gas-phase DEA pathway from SnCl3(OAc) to the fragment anion OAc⁻ and its neutral counterpart SnCl3
functional: PBE0-D3(BJ)//ωB97X-D3(BJ)
remark: not checked against measurements
thermochemical threshold E_th(0 K): 0.35 eV

short-circuited W(110)/Hf0.5Zr0.5O2(001)/W(110) capacitor with a polar Pca2_1 film, 8 cation planes thick, ordered alloy, bcc W strained to fit the film, abrupt single-domain model, polarization counted from cubic fluorite, with 1/2 H added for each outermost cation at its top interface, at the bottom electrode
functional: PBEsol with a finer k-mesh on r2SCAN+rVV10 geometries
remark: the same calculation in r2SCAN+rVV10 missed its lab check; includes any change in the interface's bonding
electron barrier change ΔΦ_n upon polarization switching (away from the electrode minus toward it): -0.26 eV

amorphous In-Ga-Zn oxide (In:Ga:Zn = 10:1:1), O atom (bonded to 3 In and 1 Ga; 3.52 Å from the defect) at interstitial H (charge -1; as a hydroxyl; nearest metals Zn at 2.3 Å, Ga at 2.4 Å, In at 2.6 Å, In at 2.6 Å and In at 2.9 Å)
functional: HSE06 on r2SCAN geometries
remark: such values missed their lab check; a learned potential made the glass; it may ionize in a larger cell; metals trap two of the electrons, and in HSE06 such forms are almost never as stable as charge +1; includes a lasting rearrangement of the glass
¹⁷O C_Q: -3.00 MHz

gas-phase reaction ZrCl4(py) → ZrCl4 + pyridine, py: pyridine
functional: CCSD(T)//PBE0-D3(BJ)
remark: not checked against measurements
bond dissociation enthalpy at 298 K: 97.6 kJ/mol

the gas-phase ion-pair formation e⁻ + Ir(iPr-amd)(CO)2 → Ir(iPr-amd)(CO)⁻ + CO⁺ + e⁻, iPr-amd: N,N'-diisopropylacetamidinato
functional: r2SCAN-D4//ωB97X-D3(BJ)
remark: not checked against measurements
thermochemical threshold E_th(0 K): 15.64 eV

reaction OH* → H* + O* on Si-terminated tetragonal MoSi2(112) precovered with 7.3 O per nm², lateral cell area: 1.24 nm²
functional: r2SCAN+rVV10//rev-vdW-DF2
remark: the same calculation in rev-vdW-DF2 missed its lab check on clean surfaces' barriers; the surface itself rearranges; the layer rearranges into a lower form than its reference; the layer has a lower arrangement that the search missed; counts from the reactant's rearranged layer; may include a further rebuilding of the surface
barrier height from the adsorbed reactant to the transition state: 0.58 eV
reverse barrier referenced to the products adsorbed separately: 1.77 eV

isolated Bi adatom on Ag(111)
functional: r2SCAN+rVV10
adatom–Ag bond length (shortest) at the most stable site: 2.78 Å
vertical distance above the outermost atom of the clean surface, at the minimum-energy site: 2.14 Å
q_Bader at the most stable adsorption site: 0.10 e
abs(m_s) of the adatom from Hirshfeld partitioning, lowest-energy adsorption site: 0.00 μ_B
energy in the hcp hollow less that in the fcc hollow: 0.045 eV

amorphous In-Ga-Zn-O (In:Ga:Zn = 2:2:1), O atom (of a hydroxyl; neighbours Zn at 2.01 Å (which has 4 O), In at 2.14 Å (6 O), In at 2.54 Å (6 O); H at 0.981 Å; 0.98 Å from the defect) at interstitial H (charge -1; as a hydroxyl; nearest metals Zn at 2.5 Å, In at 2.7 Å, Zn at 2.7 Å, In at 3.0 Å and Ga at 3.1 Å)
functional: LAK on r2SCAN geometries
remark: such values missed their lab check; a learned potential made the glass; metals trap two of the electrons, and in HSE06 such forms are almost never as stable as charge +1
¹⁷O C_Q: -5.99 MHz
EFG asymmetry parameter η: 0.36

gaseous InH(NMe2)2⁺, doublet, cation of: bis(dimethylamido)hydridoindium
functional: ωB97X-D3(BJ)
ZPE: 4.610 eV

gas-phase dissociation TaMeCl2 → TaCl2 + CH3
functional: ωB97M-V//ωB97X-D3(BJ)
remark: not checked against measurements; a ground state's spin is unsure
D_0: 3.11 eV

Mo [Im-3m], free-standing 1.12 nm thick (110) film, 5 atomic layers, with 7.1 F atoms/nm² adsorbed in an ordered layer on the top face, 300 K, current along [1-1-1]
functional: PBEsol on rescaled r2SCAN geometries
remark: not checked against measurements
ballistic conductance divided by width (G_b/W): 15.6 G₀/nm
ballistic Landauer conductance per cross-sectional area G/A: 1.09 ×10¹⁵ S/m²
area-normalized ballistic conductance relative to bulk: 0.844
relative conductivity σ/σ_bulk (constant-τ approximation, same τ for both): 0.578
ballistic conductance ratio G/G_clean (same crystallographic direction): 0.766

N interstitial in an amorphous HfO2 stack sandwiched between TaN(001) electrodes, with 4.8 more O atoms per nm², distance to the outermost electrode plane 1.6 Å, interface 1, sheet density 8.0×10¹³ cm⁻²
functional: GGA-PBEsol
remark: one site in one model; another form of the defect shifts it differently; only its sign was checked against measurements
ΔΦ_e, positive for increasing effective work function: 0.08 eV

gaseous MoCl4(NCMe), name: (acetonitrile)tetrachloromolybdenum
functional: ωB97M-V//ωB97X-D3(BJ)
remark: the singlet is spin-contaminated, so the true gap is probably about twice this
relative electronic energy of the singlet (triplet = 0): 0.33 eV

perovskite SrTiO3 with 3 Ba for Sr in 4 formula units, lowest arrangement found, (001) film clamped to the lattice of SrMoO3, space group Pm, pseudocubic axes a ≤ b, single domain at 0 K and fixed strain
functional: LDA
remark: the same calculation in r2SCAN+rVV10 missed its lab check; for one orientation of the dopants; seems to include a switch that may be irreversible; the cell is polar, so this may be a frozen ferroelectric's response; r2SCAN+rVV10 missed a lab check of how strain shifts anatase's soft mode; omits the quantum motion that keeps real SrTiO3 non-polar
induced OOP polarization at 1 MV/cm (dielectrically softer sense): 40.06 μC cm⁻²
volumetric energy storage density (ESD) at 1 MV/cm across the film thickness in the softer bias polarity: 4.18 J/cm³

the gas-phase dissociative electron attachment e⁻ + BMe3(AsH3) → BMe2(AsH3)⁻ (rearranged) + CH3
functional: CCSD(T)//ωB97X-D3(BJ)
remark: not checked against measurements
thermochemical threshold E_th(0 K): 0.48 eV

dimerized Ge(100)-(2×1) with one terminal Ge-H bond per dimer atom, etch step (*Ge)2(*GeH)GeF + HF(g) + NH3(g) → (*Ge)2GeF2 + *GeH2 + NH3(g) (HF breaking the Ge-Ge dimer bond, with NH3 as the proton's relay), 1.28 nm² slab model
functional: transition-state theory on HSE06-D3(BJ)//r2SCAN+rVV10 with a ωB97M-V cluster correction
remark: r2SCAN+rVV10 missed its lab check on barriers
log10 of the rate constant in s⁻¹ for reaction from the adsorbed state at 25 °C: -1.0
log10 of the rate constant in s⁻¹ for reaction from the adsorbed state at 250 °C: 4.7
log10 of the rate constant in s⁻¹ for reaction from the adsorbed state at 600 °C: 7.6

reaction CoCl2* + B* → CoCl* + BCl* on the Co(0001) surface
functional: harmonic transition-state theory on r2SCAN+rVV10//rev-vdW-DF2
remark: the same calculation in rev-vdW-DF2 missed its lab check on barriers; the saddle is only one stage's, and another may be higher; a lower path, on which other bonds change too, may exist; DFT didn't follow the whole path
lg(k_f/s⁻¹) at 200 °C, site-normalised, unit coverages: 8.8
lg(k_f/s⁻¹) at 300 °C, site-normalised, unit coverages: 9.5
lg(k_f/s⁻¹) at 400 °C, site-normalised, unit coverages: 9.9
log10 of the site-normalized backward rate constant in s⁻¹ at unit coverages, 300 °C: 5.6

Ta [Im-3m], Cu on Ta's site
functional: optB86b-vdW on r2SCAN geometries
remark: not checked against measurements
dissolution energy of Cu, referenced to bulk Cu: 0.71 eV

OH-terminated amorphous SiO2 (4.1 OH nm⁻²), reaction [C5H13O2Si]* + Mo(cht)(CO)3 → [C5H13O2Si]Mo(cht)(CO)2* + CO (Mo(cht)(CO)3 = tricarbonyl(cycloheptatriene)molybdenum) at a full inhibitor layer of trimethoxy(propyl)silane (bound by Si(nPr)(OMe)3 + H* → SiC5H13O2* + CH4O; 2.8 per nm²), less one molecule per cell,, slab cell with a surface area of 1.45 nm²
functional: HSE06-D3(BJ)//r2SCAN+rVV10
remark: not checked against measurements; one patch of a glass that a learned potential made; the slab has a lower form
reaction energy with the products still adsorbed, referenced to the separated reactants: 0.68 eV
ΔE, separated reactants → separated products: 0.82 eV

Re on free-standing graphene with an O_4 divacancy (O substituting rim carbons), where the atom settles on the sheet
functional: r2SCAN+rVV10
Re Bader charge: 1.43 e
Re magnetic moment (Hirshfeld): 2.35 μ_B
total spin magnetic moment: 3 μ_B
minimum Re–O separation: 1.89 Å
minimum Re–C separation: 1.92 Å

a-InGaZnO4, Zn atom (neighbours O at 1.91, 1.97 and 2.03 Å; H at 1.67 Å; nearest metal Ga at 3.08 Å; 1.58 Å from the defect) at an O vacancy holding one H (charge -1; as H on metal; the missing O was bonded to 2 In, 1 Ga and 1 Zn; nearest metals Zn at 1.6 Å, Ga at 2.2 Å, In at 2.4 Å, Ga at 3.1 Å and In at 3.3 Å)
functional: HSE06 ΔSCF on r2SCAN geometries
remark: not checked against measurements; a learned potential made the glass; metals trap two of the electrons, and in HSE06 such forms are almost never as stable as charge +1; without the cell's charged background, about 0.2 eV higher per unit of positive charge
Zn 2p core-level binding energy shift relative to the Zn average in the defect-free film: -0.12 eV

a-SiO_x with x = 1.75 (simulation cell: Si40O70), reaction Si-O + NH3 → Si-NH2 + H-O of one molecule with one Si-O bond, at the bond with the lowest-energy activated complex found
functional: r2SCAN+rVV10
remark: barely checked against measurements; the glass is a bond-switching model; probably about 0.2 eV too low, to judge by coupled cluster on molecules
activation barrier ΔE‡ referenced to the molecule's most stable precursor state at the bond: 1.01 eV

wz-GaN with Sc on 41.7% of all cation sites, ordered into alternate cation layers along c, Ga28Sc20N48 supercell, zero stress
functional: r2SCAN+rVV10
volumetric mass density: 4.860 g cm⁻³
effective polar phonon frequency perpendicular to c: 531 cm^-1
effective polar phonon frequency along c: 479 cm^-1

gas-phase reaction Hf(MeCp)2(CH3)2 + SiH3NHSiH3 → Hf(N(SiH3)2)(MeCp)2(CH3) + CH4, second reactant: a molecular model of an imide bridge; surface modeled: silicon nitride
functional: ωB97M-V//ωB97X-D3(BJ)
κ_Eck at 100 °C for the highest-lying TS: 2.3
κ_Eck at 200 °C for the highest-lying TS: 1.7
κ_Eck at 300 °C for the highest-lying TS: 1.4
κ_Eck at 400 °C for the highest-lying TS: 1.3

CH2C(C)NC* → CH2CC* + CN* on Co/Si-terminated CoSi(100)
functional: r2SCAN+rVV10//rev-vdW-DF2
remark: the same calculation in rev-vdW-DF2 missed its lab check; the slab's lower magnetic state isn't used
barrier height from the adsorbed reactant to the transition state: 1.12 eV

amorphous In-Ga-Zn-O (In:Ga:Zn = 1:1:4), Zn atom (bonded to 4 O; 2.87 Å from the defect) at an O vacancy holding two H (charge +2; as one H on metal and a hydroxyl; the missing O was bonded to 1 Ga and 2 Zn; nearest metals Ga at 1.8 Å, Zn at 1.9 Å, Zn at 2.9 Å, Ga at 3.3 Å and Zn at 3.4 Å)
functional: r²SCAN
remark: not checked against measurements; a learned potential made the glass; without the cell's charged background, about 0.2 eV higher per unit of positive charge; with the core hole its sign may differ
initial-state Zn 1s binding energy relative to the average for zinc in the defect-free film: 0.59 eV
initial-state Zn 1s core-level binding energy shift relative to the same atom in the defect-free structure: 0.68 eV

wurtzite Al0.67Sc0.33N with B on 8.33% of the cation sites, stress-free, one quasi-random Al28Sc16B4N48 cell, single domain
functional: LDA
remark: not checked against measurements
piezoelectric constant e33: 2.56 C/m2
piezoelectric constant e31: -0.91 C/m2
piezoelectric constant e15: -0.26 C/m2
effective e31 of a clamped film: -2.80 C/m2

interstitial O2 molecule in amorphous In-Ga-Zn oxide (In:Ga:Zn = 2:3:1), averaged over sites bordering voids
functional: HSE06
remark: a learned potential made the glass; not checked against measurements, and a related check on crystals missed
charge-state transition level (2-/0) under the CBM: 0.67 eV
charge-state transition level (-/0) under the CBM: 0.60 eV
charge-state transition level (2-/-) under the CBM: 0.72 eV

m-ZrO2(-111) hydroxylated with 4.5 bridging OH nm⁻², H2O adsorbed on a full inhibitor layer of butanethiol (bound by BuSH + OH* → C4H9S* + H2O; 3.0 per nm²), 1.33 nm² periodic slab, gas held at 10 Pa
functional: transition-state theory on optB88-vdW//r2SCAN+rVV10
remark: r2SCAN+rVV10 missed its lab check on layers' densities and losses
log10 θ_eq of the intact molecule at 250 °C, neglecting reactions: -4.3

clean ruthenium (0001) surface, reaction Hf(OtBu)4 → Hf(OtBu)3* + OtBu* (Hf(OtBu)4 = tetrakis(tert-butoxo)hafnium) at a full inhibitor layer of butanal (bound by butanal → C4H7O* + ½ H2; 3.8 per nm²), slab cell with a surface area of 1.57 nm²
functional: optB88-vdW//r2SCAN+rVV10
remark: not checked against measurements; the inhibitors move aside, over an unknown barrier
transition-state energy relative to the separated reactants: 1.94 eV
activation barrier from the adsorbed state: 3.33 eV
inhibitor-induced shift in transition-state energy (inhibited minus uninhibited surface, each at its best site): 3.87 eV
reaction energy with the products still adsorbed, referenced to the separated reactants: 0.45 eV

reaction Ta((CH3)3CN)(N(CH3)2)3* → Ta((CH3)3CN)(N(CH3)2)2* + N(CH3)2* on Al-terminated Al3Ta(110)
functional: rev-vdW-DF2
length of the breaking Ta-N bond in the transition state: 3.28 Å
imaginary frequency of the transition state (magnitude, rigid slab): 106 cm^-1
net Bader charge of the adsorbate at the transition state: -1.53 e
ZPVE correction to the forward barrier height: -0.06 eV

SiMe3Cl adsorbed on amorphous HfO2 with 6.7 F per nm², coverage 0.84 × 10¹⁴ cm⁻², molecular state
functional: ωB97M-V//r2SCAN+rVV10
remark: not checked against measurements; one small patch, and a learned potential made the glass; the surface is metastable, as it has a lower form
adsorption energy, defined as E(adsorbate/surface) − E(surface) − E(free adsorbate): -1.03 eV